At the r²SCAN level, Y₇Ir₁₆SbO₄₈ (P3̄1m) shows a density of 8.61 g/cm³, an energy above competing phases of 110 meV/atom and a cohesive energy of 5.48 eV/atom.